According to TM, Ni1 O3 Zr1 in R-3, #148 has a highest spin magnetic moment among all atomic sites of 1.627 Bohr magnetons.
At the evGW@r²SCAN level, ordered Al2Se2Te0.5S0.5 in Pmm2, #25 (+3% biaxial strain in the (100) plane) shows a calculated min. direct gap of 4.099 eV.
According to PET-OMat-S (machine-learned potential), Mn1 N2 Ni1 in I-42d, #122 (remark: without LO-TO splitting) has a highest optical phonon frequency at Γ of 675 cm^-1.
At the mBJ level, thortveitite-type In2Si2O7 (at 3 GPa) shows an electron effective mass m* of 0.45 mₑ.